## C₆Ge₂Zr₇ (No. 194)
DFT-r2SCAN results
magnetic moment per atom: 0.0 μ_B/atom

## Ba₂H₆Mg (No. 164)
r²SCAN+rVV10 results
magnetic moment per atom: 0.0 μ_B/atom

## Al₂₆B₅₄Zr (No. 191)
DFT-r2SCAN results
magnetic moment per atom: 0.0 μ_B/atom

## Ba₃F₉Tl (No. 166)
DFT-r2SCAN results
magnetic moment per atom: 0.0 μ_B/atom

## SrCa3LaYHf8Cu3Te6 (I4/mmm)
DFT-r2SCAN results
magnetic moment per atom: 0.0 μ_B/atom

## RuSi₃₁ (No. 217)
DFT-r2SCAN results
magnetic moment per atom: 0.0 μ_B/atom

## Ag₆BiCO₁₁ (No. 160)
r²SCAN+rVV10 results
remark: the magnetic order is undecided
magnetic moment per atom: 0.1 μ_B/atom

## BaMn3Co8Ge3As2 (P4/mmm)
DFT-r2SCAN results
remark: the magnetic order is undecided
magnetic moment per atom: 0.0 μ_B/atom